DFT results

We ran HSE on an O vacancy in amorphous InGaZnO4 (Fermi level at the conduction band minimum, against ½O2) (remark: a learned potential made the glass; not checked against measurements) and found that its standard deviation over sites of the formation energy (charge +2) is 0.60 eV.